Computed values

B2GP-PLYP-D3(BJ)//ωB97X-D3(BJ) predicts that gaseous MnCp(CO)2(N2) (name: dicarbonyl(cyclopentadienyl)(dinitrogen)manganese) (remark: not checked against measurements; the double hybrid and the other functionals disagree) has an IP_ad of 8.15 eV. harmonic transition-state theory on r2SCAN+rVV10//rev-vdW-DF2 predicts that the reaction SiH3CH3* → CH3* + SiH3* on Si-terminated Mo3Si(110) precovered with 5.9 I per nm² (1.35 nm² cell) (remark: the same calculation in rev-vdW-DF2 missed its lab check on clean surfaces' barriers; the layer rearranges into a higher form than its reference, and a lower one may exist) has a log10 of the forward rate coefficient in s⁻¹ at 200 °C of -6.4, a log10 of the forward rate coefficient in s⁻¹ at 300 °C of -3.7, a log10 of the forward rate coefficient in s⁻¹ at 400 °C of -1.8 and a log10 of the probability of reaction per impinging gas molecule at 300 °C, provided the layer does not block it of -16.6. rev-vdW-DF2 predicts that dissociation of CO from adsorbed Rh(acac)(CO)₂, leaving Rh(acac)(CO)* and CO*, on Rh(211) with 11.2 H per nm² precovered (1.78 nm² cell, acac: acetylacetonate) has a breaking Rh-C bond distance at the TS of 2.46 Å, a rigid-slab imaginary frequency at the first-order saddle point, given as a positive number of 161 cm^-1, a net Bader charge of the adsorbate at the transition state of -0.52 e and a ΔE_ZPE‡ for the forward reaction of -0.02 eV. r2SCAN+rVV10 predicts that an SnS-type monolayer of SnSiS2 (Si and S above, Sn and S below) (in a form with no polar shift, on the polar form's lattice) (remark: not checked against measurements; the gap closes away from the polar form, so it's sensitive to the k-mesh) has an E − E_polar of 980.66 meV per 4-atom cell. HSE06 predicts that the Ge_Zr-Fᵢ associate in m-ZrO₂ (charge 0, spin 1/2, about C1 symmetry, nucleus: Zr with 7 O at 2.08 to 2.36 Å and 1 F at 2.15 Å, 2.21 Å from the atom with the most spin) (remark: a lower, rearranged state exists) has a net spin within the atom's Voronoi cell of -0.015 electrons, a local s-channel spin population (PAW-sphere projection) of -0.003 electrons, a l = 1 component of the spin population in the atom's PAW sphere of -0.001 electrons and a d-orbital spin population in the atom's PAW sphere of -0.011 electrons. TASK on r2SCAN geometries predicts that Pb-doped InP (F-43m, 6.1×10²⁰ cm⁻³, 3.12% of In sites substituted) (periodic impurity array (q = 0), undoped r2SCAN+rVV10 latt. params., w/o SOC) (remark: not checked against measurements) has a theoretical mean height above the valence band edge of the majority-spin impurity band in the forbidden gap of 1.16 eV, a theoretical minimum energy E_min of the impurity-derived majority-spin gap states (vs. VBM) of 0.87 eV, a theoretical top of the majority-spin in-gap impurity band relative to the VBM of 1.22 eV, an occupied fraction of the impurity-derived majority-spin gap states of 99 %, a projection of the spin-up (majority) in-gap impurity band onto the Pb atom of 28 % and a weight of the majority-spin in-gap impurity band on the neighbors of Pb of 51 %. r2SCAN+rVV10 predicts that the etch step (*Ge)2(*GeH)SiF + HF(g) + H2O(g) → (*Ge)(*GeH)SiF2 + *GeH + H2O(g) (HF breaking the Si-Ge back bond, with H2O as the proton's relay) on Si0.5Ge0.5(100)-(2×1), with one H on each dimer atom (at the Si that starts bonded to F at 1.61, Ge at 2.38, Ge at 2.39 and Ge at 2.45 Å, whose 2.39 Å bond breaks, 1.22 nm² cell) (remark: its k-points omit Γ, so the gap may be too wide; one random arrangement of the alloy) has a highest occupied level of the slab relative to the vacuum level before reaction of -5.23 eV, a slab LUMO energy vs. vacuum before the reaction step of -3.58 eV, a highest occupied energy level of the slab relative to vacuum after the reaction step and removal of any gaseous product of -5.38 eV and a bottom of the slab's unoccupied states relative to vacuum at the end of the step, with any evolved gas removed of -3.63 eV. r2SCAN gives an interstitial C atom close to the interface between SiO₂ and 4H-SiC(11̄00) (located 1.2 Å inside the amorphous SiO₂ layer from interface 2, coordinated by 1 C + 3 Si at charge +2 and by 4 Si at charge -2) (remark: one site in one model; includes a wider rearrangement of the stack; the defect moves or rebonds away from this site; not converged with the cell's size; the same calculation in HSE06 missed its lab check) a U_eff = E(q+1) + E(q−1) − 2E(q) at q = 0 of 0.44 eV and a U_eff = E(q+1) + E(q−1) − 2E(q) at q = -1 of 1.46 eV. HSE06 predicts that the Re_Si defect in α-Si₃N₄ (6c Wyckoff site, 4 N neighbors, mean distance 1.74 Å) (remark: spin-orbit coupling matters here, and is left out; less sure for a partly filled d or f shell; the host's gap may be too narrow) has an E(-1/-4) - E_VBM of 5.26 eV and an E_CBM - E(-1/-4) of 0.87 eV. HSE06+D3(BJ) predicts that an N-vacancy–H complex near the interface of h-BN on a single WSe₂ layer (1.9 Å into the h-BN from interface 1) (remark: one site in one model; shallow levels aren't counted; includes a wider rearrangement of the stack; its depth differs with its charge) has a lowest-energy charge state throughout the monolayer WSe₂ gap of 0.00 e. HSE06 predicts that the V_Ga-Hᵢ associate in beta-Ga₂O₃ (C2/m) (at the Ga site with 4 O neighbors (average distance 1.84 Å), spin moment 2 μB in the 0 charge state and 1 μB in the -1 charge state, with the 0 charge state in a metastable structure) (remark: one charge is never the lowest (negative U); the spin is unsure) has a mass-weighted structural difference ΔQ = (Σ mi ΔR_i²)^½ between charge states 0 and -1 of 2.64 amu^½ Å and a maximum displacement of any atom between the q = 0 and q = -1 geometries of 0.23 Å. r2SCAN+rVV10 gives the reaction La(NMe2)3* → La vacancy + La(NMe2)3(g) at a top La atom (originally bonded to 8 Cl) on LaCl₃(101̄0) facet (surface unit cell of 1.96 nm²) (remark: not checked against measurements; a state may be metastable) an E_des of the etch product of 4.38 eV. G0W0@ωB97X-D3(BJ)//ωB97X-D3(BJ) gives gaseous TePhCl (name: chloro(phenyl)tellurium) (remark: not checked against measurements) a binding energy of occupied level 8, counted from the highest, with levels of like energy grouped of 13.2 eV, a binding energy of occupied level 9, counted from the highest, with levels of like energy grouped of 14.0 eV, a binding energy of occupied level 10, counted from the highest, with levels of like energy grouped of 14.9 eV, a binding energy of occupied level 11, counted from the highest, with levels of like energy grouped of 15.4 eV, a binding energy of occupied level 12, counted from the highest, with levels of like energy grouped of 15.8 eV and a binding energy of occupied level 13, counted from the highest, with levels of like energy grouped of 17.3 eV. DD-r2SCAN predicts that Cu on Si's site in 3C-SiC (F-43m) (net spin 2 μB at charge +1 and 3 μB at charge 0) (remark: the spin is unsure; from an extrapolated curve; such barriers missed their lab check, and real ones can be far lower) has a classical barrier for hole capture at charge state 0 (configuration-coordinate diagram) of 0.01 eV. B3LYP-D4/C-PCM gives transition state 1 of the Si(OSiH₃)(OH)F-OSiH₃ + H₂PO₄⁻ reaction in water (Si–O scission, cluster model of SiO₂) (3 further explicit waters, etchant at 1 mol/L, associative path; at this point: Si-O forms) an interatomic distance r(Si-O) for the bond to the departing group of 1.629 Å, an absolute value of the imaginary frequency of 110 cm^-1, a forming Si–O bond distance of 2.291 Å and a ∠(incoming group···central atom–leaving group) of 81 °. RPBE-D3(0) on r2SCAN+rVV10 geometries gives one Cl₂ molecule on suspended graphene with a pore of one removed hexagon (six atoms) (chemisorbed in dissociated form) (remark: one such state, which may not be the lowest) a maximum magnitude of an atomic moment opposed to the main moment, PAW-sphere integrated of 0.50 μ_B and a largest local magnetic moment (magnitude, within the PAW sphere) of 0.50 μ_B.